Computed values

Fe8Co2Si (C2/m) was studied in r2SCAN+rVV10, where its average DOS within approximately ±0.4 eV of the Fermi level equals 0.508 states/eV per atom, its electron spin polarization in an energy window around E_F equals -37.09 % and its largest atomic spin magnetic moment equals 2.816 Bohr magnetons.